{"formula": "HfZrAg", "sg": "No. 107", "case": "(110)-oriented surface, film 6.8 angstroms in thickness", "xc": "r²SCAN+SOC", "electronic DOS in a window of about ±0.2 eV centered on the Fermi energy [states/eV per atom]": 1.419}
{"formula": "SrPd4In6", "sg": "No. 121", "case": "(001)-oriented surface, film 10.0 angstroms in thickness", "xc": "HSE06 hybrid DFT", "electronic DOS in a window of about ±0.2 eV centered on the Fermi energy [states/eV per atom]": 0.531}
{"formula": "Ti2Co7", "case": "(001)-oriented film, roughly 12 Å in thickness, outermost Co sites occupied by Ni", "xc": "r2SCAN meta-GGA", "remark": "doubtful", "electronic DOS in a window of about ±0.2 eV centered on the Fermi energy [states/eV per atom]": 0.897, "spin polarization P close to the Fermi level [%]": -33.42, "largest atomic spin magnetic moment [μB]": 1.768}
{"formula": "PdNi2P", "sg": "Cmcm", "case": "(001) surface, 9.7 Å film", "xc": "DFT (PBEsol)", "electronic DOS in a window of about ±0.2 eV centered on the Fermi energy [states/eV per atom]": 0.574}
{"formula": "Sc5HfN6", "sg": "C2/m", "case": "(010) surface, 14.2 Å film", "xc": "HSE06 hybrid DFT", "electronic DOS in a window of about ±0.2 eV centered on the Fermi energy [states/eV per atom]": 0.163}
{"formula": "Zr3Mn3Ge2Si", "case": "(10-10)-oriented film, ca. 11 Å thick, in the ordered crystal's own setting, outermost Ge sites occupied by Pb", "xc": "DFT (PBEsol)", "electronic DOS in a window of about ±0.2 eV centered on the Fermi energy [states/eV per atom]": 0.885, "spin polarization P close to the Fermi level [%]": -29.39, "largest atomic spin magnetic moment [μB]": 2.394}
{"formula": "Ta3NbV", "sg": "No. 12", "case": "(100)-oriented surface, film 13.2 angstroms in thickness", "xc": "HSE12s", "electronic DOS in a window of about ±0.2 eV centered on the Fermi energy [states/eV per atom]": 1.153}
{"formula": "Fe6CoPt2Ni", "sg": "P4mm", "case": "(110) surface, 5.8 Å film", "xc": "HSEsol", "electronic DOS in a window of about ±0.2 eV centered on the Fermi energy [states/eV per atom]": 0.306, "largest atomic spin magnetic moment [μB]": 3.567}
{"formula": "Hf4Ru5Sn", "sg": "No. 123", "xc": "DFT (PBEsol)", "electronic DOS in a window of about ±0.2 eV centered on the Fermi energy [states/eV per atom]": 0.227, "Hill shear modulus [GPa]": 105.0, "Young's modulus (Voigt–Reuss–Hill average) [GPa]": 270.6, "c11 [GPa]": 383.2, "c12 [GPa]": 130.0, "c13 [GPa]": 123.7}
{"formula": "BaNiGe2", "sg": "No. 166", "case": "(11-20)-oriented surface, film 8.1 angstroms in thickness", "xc": "r2SCAN meta-GGA", "electronic DOS in a window of about ±0.2 eV centered on the Fermi energy [states/eV per atom]": 0.626}
{"formula": "IrRhCoAl3", "sg": "P4mm", "xc": "HSE06 hybrid DFT", "electronic DOS in a window of about ±0.2 eV centered on the Fermi energy [states/eV per atom]": 0.209, "spin polarization P close to the Fermi level [%]": 33.27, "largest atomic spin magnetic moment [μB]": 1.261}
{"formula": "Ta3WMo2", "sg": "No. 65", "xc": "r²SCAN+SOC", "electronic DOS in a window of about ±0.2 eV centered on the Fermi energy [states/eV per atom]": 0.724}
{"formula": "Y2Zn2Al", "sg": "No. 127", "case": "(100)-oriented surface, film 13.8 angstroms in thickness", "xc": "HSE12", "electronic DOS in a window of about ±0.2 eV centered on the Fermi energy [states/eV per atom]": 0.596}
{"formula": "ordered Ta2W0.5Mo0.5", "sg": "No. 123", "xc": "DFT-LDA", "electronic DOS in a window of about ±0.2 eV centered on the Fermi energy [states/eV per atom]": 0.961}
{"formula": "CaCuAl", "case": "(100)-oriented film, ca. 14 Å thick, in the ordered crystal's own setting, outermost Cu sites occupied by Zn", "xc": "DFT-LDA", "electronic DOS in a window of about ±0.2 eV centered on the Fermi energy [states/eV per atom]": 0.548}
{"formula": "Ba2AuSe", "sg": "No. 63", "xc": "r2SCAN meta-GGA", "electronic DOS in a window of about ±0.2 eV centered on the Fermi energy [states/eV per atom]": 0.613}
{"formula": "ordered Hf0.8Zr0.2Fe", "sg": "No. 123", "case": "(101)-oriented surface, film 9.1 angstroms in thickness", "xc": "DFT (PBEsol)", "electronic DOS in a window of about ±0.2 eV centered on the Fermi energy [states/eV per atom]": 0.739}
{"formula": "CaRhP", "sg": "No. 109", "case": "(110)-oriented surface, film 10.2 angstroms in thickness", "xc": "DFT-LDA", "electronic DOS in a window of about ±0.2 eV centered on the Fermi energy [states/eV per atom]": 0.423}
{"formula": "PuRh3", "sg": "No. 221", "case": "(111)-oriented surface, film 9.1 angstroms in thickness", "xc": "SOGGA", "electronic DOS in a window of about ±0.2 eV centered on the Fermi energy [states/eV per atom]": 4.437}
{"formula": "TaV2Si6", "sg": "No. 21", "case": "(001)-oriented surface, film 12.8 angstroms in thickness", "xc": "r²SCAN+SOC", "electronic DOS in a window of about ±0.2 eV centered on the Fermi energy [states/eV per atom]": 0.522}
{"formula": "Mo4InGeC2", "sg": "No. 187", "case": "(11-20)-oriented surface, film 4.7 angstroms in thickness", "xc": "HSE06 hybrid DFT", "electronic DOS in a window of about ±0.2 eV centered on the Fermi energy [states/eV per atom]": 0.469}
{"formula": "HfZrAs2S2", "sg": "Imm2", "case": "(100) surface, 5.3 Å film", "xc": "DFT (PBEsol)", "remark": "doubtful", "electronic DOS in a window of about ±0.2 eV centered on the Fermi energy [states/eV per atom]": 0.331}
{"formula": "rock-salt YS", "sg": "Fm-3m", "case": "(001) surface, 13.6 Å film", "xc": "r2SCAN meta-GGA", "electronic DOS in a window of about ±0.2 eV centered on the Fermi energy [states/eV per atom]": 0.385}
{"formula": "Ni8Sn2Sb", "sg": "Immm", "case": "(001) surface, 16.4 Å film", "xc": "DFT (PBEsol)", "electronic DOS in a window of about ±0.2 eV centered on the Fermi energy [states/eV per atom]": 0.752}
{"formula": "ordered TaW0.5Mo0.5C2", "sg": "No. 156", "case": "(11-20)-oriented surface, film 5.9 angstroms in thickness", "xc": "SG4", "electronic DOS in a window of about ±0.2 eV centered on the Fermi energy [states/eV per atom]": 0.653}
{"formula": "La6SbBi5", "sg": "No. 12", "case": "(010)-oriented surface, film 20.8 angstroms in thickness", "xc": "HSE12s", "electronic DOS in a window of about ±0.2 eV centered on the Fermi energy [states/eV per atom]": 0.168}
{"formula": "Nb3Pd", "sg": "No. 65", "case": "(010)-oriented surface, film 4.4 angstroms in thickness", "xc": "DFT (PBEsol)", "electronic DOS in a window of about ±0.2 eV centered on the Fermi energy [states/eV per atom]": 0.953}
{"formula": "HfNiGe2", "sg": "No. 129", "case": "(100)-oriented surface, film 5.7 angstroms in thickness", "xc": "r2SCAN meta-GGA", "electronic DOS in a window of about ±0.2 eV centered on the Fermi energy [states/eV per atom]": 0.566}
{"formula": "LaCo2Zn5", "case": "(010) film, about 7 Å thick (on the ordered crystal's own axes)", "xc": "DFT (PBEsol)", "remark": "doubtful", "electronic DOS in a window of about ±0.2 eV centered on the Fermi energy [states/eV per atom]": 0.599}
{"formula": "Sr2Pd", "sg": "No. 140", "case": "(101)-oriented surface, film 10.1 angstroms in thickness", "xc": "HSE06 hybrid DFT", "electronic DOS in a window of about ±0.2 eV centered on the Fermi energy [states/eV per atom]": 0.530}
{"formula": "PdGaF6", "sg": "P-1", "case": "(010) surface, 3.7 Å film", "xc": "r2SCAN meta-GGA", "electronic DOS in a window of about ±0.2 eV centered on the Fermi energy [states/eV per atom]": 1.636}
{"formula": "CaZrP", "sg": "No. 129", "case": "(100)-oriented surface, film 18.5 angstroms in thickness", "xc": "HSE06 hybrid DFT", "electronic DOS in a window of about ±0.2 eV centered on the Fermi energy [states/eV per atom]": 0.367}